manganese diffusion along the coincidence-site-lattice interface between copper (111) and titanium-terminated TiN(111) (4:3 coincidence cell, rotation angle 30°, TiN strained by -2.4% and -2.4%) was studied in GGA-PBEsol (remark: the same calculation in r2SCAN missed its lab check; an idealized interface; may depend on the cell's width), where its Mn interstitial(cy) migration barrier along [-101] equals 0.70 eV and its Mn interstitial(cy) migration barrier along [1-21] equals 0.70 eV.